| crystal | space group | case | functional | remark | result |
|---|---|---|---|---|---|
| monoclinic HfO2 | P21/c | As on O's site, on the O site with 3 Hf neighbours at a mean 2.08 Å, net spin 1 μB at charge +2 and 0 μB at charge +1, in a metastable form at charge +1 | HISS | it has rearranged away from the named sites; one charge is never the lowest (negative U); the host also self-traps holes; such values missed their lab check | emission FWHM at 0 K for hole capture in charge state +1 0.51 eV |
| 4H-SiC | P63mc | Cr on Si's site, on the quasi-cubic site of Si, net spin 2 μB at charge 0 and 3 μB at charge -1 | HSE06 | such values missed their lab check | emission FWHM at 0 K for hole capture in charge state -1 0.41 eV |